Computed values

Task: estimate the r²SCAN result for orthorhombic Y<sub>3</sub>Ir<sub>3</sub>Al (No. 63).
Answer: bulk elastic modulus 125 GPa

Task: estimate the r2SCANh result for Cd2Zn2PS2Br (P21).
Answer: E<sub>f</sub> -0.71 eV atom⁻¹

Task: estimate the r²SCAN result for tetragonal Fe<sub>3</sub>CuAl<sub>4</sub> (No. 123).
Answer: computed bandgap energy 0.00 eV

Task: estimate the r²SCAN result for the (211) surface plane of cubic NaLa<sub>4</sub>Rh<sub>6</sub>Ga<sub>6</sub> (No. 229).
Answer: work function φ 3.45 eV

Q: What does r²SCAN give for the (221) surface plane of Cu3Au-type Ni<sub>3</sub>Pt?
A: The surface formation energy is 2.11 J/m2.

Q: What does HSE give for cubic Ca<sub>6</sub>MnO<sub>8</sub> (No. 225)?
A: The computed direct gap E<sub>g</sub>^dir is 3.92 eV, the crystallographic density D<sub>x</sub> is 3.41 g/cm³ and the decomposition energy ΔE<sub>d</sub> (compound minus competing phases) is 10 meV/atom.

Task: estimate the the study of doping limits (r2SCAN, against HSE06's band edges) result for tetragonal Hf<sub>2</sub>N<sub>2</sub>Te (No. 131).
Answer: p-type Fermi-level pinning energy above the valence-band maximum -0.59 eV and upper limit of the Fermi level under n-type doping, measured down from the CBM 0.01 eV

Task: estimate the r²SCAN result for KBa2Ta2VO9 (P-3m1).
Answer: computed bandgap energy 0.33 eV

Task: estimate the r²SCAN result for tetragonal lanthanum(III) sulfide (No. 122).
Answer: crystallographic density D<sub>x</sub> 4.91 g/cm³, decomposition energy ΔE<sub>d</sub> (compound minus competing phases) 19 meV/atom and crystal binding energy relative to isolated atoms 5.84 eV atom⁻¹
Measurements on La2S3 (phase not stated) find a density of 4.911 g/cm³ and a cohesive energy of 6.04 eV per atom (heats of formation).

Task: estimate the r²SCAN result for MgWO4·H2O (Pnma).
Answer: E<sub>f</sub> -2.09 eV atom⁻¹

Q: What does r²SCAN give for hexagonal NiIrSn (No. 194)?
A: The magnetization M is 0.00 μ_B/atom.

Q: What does GGA-PBEsol give for tetragonal BeV<sub>2</sub>O<sub>6</sub> (No. 142)?
A: The crystallographic density D<sub>x</sub> is 2.32 g/cm³ and the decomposition energy ΔE<sub>d</sub> (compound minus competing phases) is 1 meV/atom.

Task: estimate the r²SCAN result for triclinic V<sub>12</sub>O<sub>19</sub> (No. 2) (remark: the magnetic order is undecided).
Answer: magnetization M 0.00 μ_B/atom

Task: estimate the r²SCAN result for CaAu3Cd2 (P63/mmc).
Answer: bulk elastic modulus 77 GPa

Q: What does HSE give for BaTiO3 (C2221)?
A: The computed direct gap E<sub>g</sub>^dir is 3.66 eV.
Measurements on BaTiO3 (P4mm) find a smallest direct gap of 3.05 eV (298 K, optical absorption).

Q: What does r²SCAN give for monoclinic Ag<sub>3</sub>Mg<sub>2</sub>AsO<sub>6</sub> (No. 12)?
A: The magnetization M is 0.00 μ_B/atom.